Q: What does r2SCAN+rVV10 give for a free-standing HfO2 slab (parent phase: polar orthorhombic Pca21, orientation: (001), cation layers: 8) (polar axis c, with 2 × (O replaced by 2 F) on each face per 26 Å² cell, faces named by its polarization as cut) (remark: not checked against measurements; the film left that phase as it relaxed, and what it became depends on the search; rough, as the bare film leaves this phase)?
A: The total-energy change per oxygen atom of the bare film replaced by 2 F, with uptake of HF and release of H2O (exothermic if negative) is -2.679 eV.

Task: estimate the r2SCAN+rVV10 result for a free-standing ZrO2 slab (parent phase: polar orthorhombic Pca21, orientation: (001), cation layers: 6) (polar axis c, with 1 × (O²⁻ added on the positive face and O²⁻ taken off on the negative face) per 27 Å² cell, faces named by its polarization as cut) (remark: not checked against measurements; the film left that phase as it relaxed, and what it became depends on the search; rough, as the bare film leaves this phase).
Answer: (E − E_bare)/N for N charge pairs placed on the film's surfaces 0.073 eV

Q: What does r2SCAN+rVV10 give for a free-standing Hf0.5Zr0.5O2 slab (parent phase: polar orthorhombic Pca21, orientation: (011), cation layers: 8) (polar axis c, Hf and Zr in alternate planes, with 3 H2O taken up on each face per 37 Å² cell) (remark: this method missed its lab check; includes the effect of the field from its faces' net charge; rough, as the bare film leaves this phase)?
A: The energy of adsorption on the initially bare film, per H2O (negative when energetically favoured) is -1.266 eV.